First-principles data

When the francium thallium indium chloride Fr2TlInCl6 in Fm-3m is calculated with DFT-PBEsol, the bulk modulus is 22 GPa.